| Compound | System | Method | Remark | 298 K activation enthalpy for the singlet channel measured from the separated-reactant asymptote [kJ mol⁻¹] |
|---|---|---|---|---|
| the gas-phase reaction SiCl(CH3)3 + Si(OH)3(Si(OH)3) → Si(CH3)3(Si(OH)3) + SiCl(OH)3 | second reactant: a molecular model of an oxygen vacancy, which is an Si-Si bond; surface modeled: silica | PW6B95-D3(BJ)//ωB97X-D3(BJ) | not checked against measurements; another of the model's groups binds in the highest saddle, which may lie too low | 187.5 |